Calculated properties

a-InGaZnO$_4$ (cooling rate 3 K/ps), O atom (bonded to 3 Ga at 1.84 to 1.89 Å), quenched structure 7, no defects by HSE06 on r²SCAN geometries (remark: such values missed their lab check; a learned potential made the glass) => quadrupole coupling C_Q of ¹⁷O 5.24 MHz